Calculated properties

* ZrNbMn2 (P4/mmm): SevenNet-0 (machine-learned potential) lowest zone-center optical phonon frequency (negative if imaginary) 90.09 1/cm
* La₂Sb₂Te₃ (R-3m): rVV10 lowest zone-center optical phonon frequency (negative if imaginary) 20.78 1/cm